Simulation summary

Task: estimate the r2SCAN+rVV10//rev-vdW-DF2 result for the reaction Ru(CH2CHCHCH2)(CO)3* → Ru(CH2CHCHCH)(CO)3* + H* on Ru(0001) (remark: the same calculation in rev-vdW-DF2 missed its lab check; a ligand is bound by another atom than usual).
Answer: activation barrier from the adsorbed reactant 0.30 eV

Q: What does optB88-vdW//rev-vdW-DF2 give for Si adatoms on Al/Cu-terminated η2-CuAl(001), axes b < c < a (1.23 nm² cell) (remark: not checked against measurements; lies above a mixture of thinner and denser layers in rev-vdW-DF2)?
A: The mean formation energy per adsorbate (8.1 per nm², against SiH4(g) and H2(g)) is 0.04 eV.

Task: estimate the DFT-r2SCAN result for hexagonal V₂AlC (space group P6₃/mmc, hexagonal) (MAX-phase structure, in tension along [0001], other stresses relaxed).
Answer: volume change (at 1% tensile strain) 0.5 %, volume change (at 2.5% tensile strain) 1.4 %, volume change (at 5% tensile strain) 3.0 %, volume change (at 7.5% tensile strain) 4.7 %, volume change (at 10% tensile strain) 6.6 % and volume change (at 12.5% tensile strain) 8.6 %

Task: estimate the PBEsol with a finer k-mesh on r2SCAN+rVV10 geometries result for the W/o-Hf₀.₅Zr₀.₅O₂/W stack in short circuit ((001)-oriented Pca2_1 film, (110)-oriented metal) (8 cation planes thick, ordered alloy, bcc W strained to fit the film, abrupt single-domain model, polarization counted from cubic fluorite, with Ta in place of the metal of the electrode's first plane at its top interface) (remark: not checked against measurements).
Answer: energy difference between the polarities (polarized up minus down) 0.56 J/m²

Q: What does DFT-PBEsol give for the Ca interstitial (Caᵢ) in rhombohedral LaAlO₃ (in the lowest form on its migration path) (remark: rough, as the host's stress is far from linear; a rival form or path lies close; not checked against measurements)?
A: The relaxation volume (charge +2, Fermi level at the valence band top) is 24.5 Å³ and the relaxation volume (charge +2, Fermi level at the conduction band bottom) is 22.1 Å³.

Task: estimate the rev-vdW-DF2 result for the band of the Si-O stretch of O bonded to Ru and Si (one mode per cell) at the reacting site before the step O-Ru(C5H5)* + HCOOH → O-Ru(O2CH)* + CpH (earlier: RuCp2 binds at O-H and loses Cp as CpH) on hydroxylated α-cristobalite SiO₂(101) (single silanols, 4.9 OH/nm²) (1.6 nm² cell) (remark: not checked against measurements).
Answer: infrared intensity (per cell, field normal to the surface) 200 km/mol

Task: estimate the r2SCAN molecular dynamics result for one impact of a neutral 5 eV F atom on bare W(110) (incident along the normal, on a line that passes 0.87 Å from W at the top and 0.84 Å from W 2.1 Å below the top, slab at 0 K, depths below the host's highest atom, negative above it) (remark: one trajectory, not a mean).
Answer: depth of the projectile (at 1.1 fs) -3.01 Å, depth of the projectile (at 8.3 fs) -2.38 Å, depth of the projectile (at 15 fs) -1.74 Å, depth of the projectile (at 22.4 fs) -1.16 Å, depth of the projectile (at 23.7 fs) -1.12 Å and depth of the projectile (at 32 fs) -1.26 Å

Task: estimate the RPBE//rev-vdW-DF2 result for AlH₃(N(CH₃)₃)* → AlH₂(N(CH₃)₃)* + H* on Ir(111) precovered with 6.8 Cl per nm² (1.03 nm² cell) (remark: an adsorbed state may be short-lived; it may split as it lands; the saddle has no imaginary mode on a rigid slab).
Answer: activation barrier from the adsorbed reactant 0.14 eV